Computed values

[r2SCAN+rVV10] glassy HfSiAlOx (Hf:Si:Al = 40:37:23) (remark: a learned potential made the glass): specific mass = 5.45 g/cm³